First-principles data

When tetragonal PbCaRuO$_4$ (space group I4mm) is calculated with MACE-MPA-0 (machine-learned potential), the formation energy per atom is -1.65 eV/atom.
When Na2MgNiF7 (space group Imma) is calculated with PBE+U, the magnetization M is 0.00 μB per atom.
Experimentally, PbSnO3 (phase not stated) has a density of 8.1 g/cm³. We ran DFT (PBE) on cubic perovskite PbSnO3 (space group Pm-3m) and found that its calculated density is 8.886 g/cm3, its average nearest-neighbor distance is 2.230 Å, its a is 4.119 Å and its avg. NN distance at the Sn site (6 neighbors) is 2.059 Å.
When CsCl-type MgPd (space group Pm$\bar{3}$m) is calculated with AM05, the N(E) within ~0.2 eV of E$_F$ is 0.412 states/eV per atom.
We ran Stillinger-Weber (force field) on trigonal Cd$_3$S$_2$Se (space group P3m1) (under biaxial strain of -1% in the (0001) plane) and found that its E$_{strained}$ − E$_{unstrained}$ is 2.114 meV/atom and its ⟨σ$_∥$⟩ (tension positive) is -1.334 GPa.
When tetragonal Cu$_2$FeSnS$_4$ (space group I$\bar{4}$2m) is calculated with DFT (PBE), the N(E) within ~0.2 eV of E$_F$ is 0.343 states/eV per atom, the degree of spin polarisation around E$_F$ is -59.90 % and the largest local magnetic moment (spin contribution) is 3.116 Bohr magnetons.
When tetragonal Lu$_2$ScAlO$_6$ (space group I4/m) is calculated with r2SCAN meta-GGA (remark: doubtful), the direction-averaged hole mass m$_h$ (harmonic mean) is 1.340 m_e.
Measurements on ScN (Fm-3m) find a Debye temperature of 721 K. We ran DFT (PBE) on rock-salt ScN (space group Fm$\bar{3}$m) and found that its ν$_{VRH}$ is 0.188, its polycrystalline longitudinal sound velocity is 9.807 km/s, its polycrystalline transverse sound velocity is 6.081 km/s and its Debye characteristic temperature from elastic data is 884.2 K.